Simulation summary

crystal  case  functional  remark  fraction of drift momentum lost in surface scattering, 1 - p (0 if specular)  surface-scattering contribution to the resistivity–thickness product per surface, thick-film limit, averaged over current directions [μΩ cm nm]  surface-scattering resistivity × thickness per surface of a thick film, for transport along the steps in the [10-1] direction [μΩ cm nm]  excess resistivity–thickness product per surface in the thick-film limit, with current along [1-21] normal to the step edges [μΩ cm nm]
fcc Ir(111) roughened by a half-monolayer strip of its own atoms between two straight steps  steps about 14.1 Å apart, 77 Å² surface cell  PBEsol + spin-orbit coupling + Boltzmann transport  the same calculation in r2SCAN missed its lab check  0.713  4.44  3.72  5.16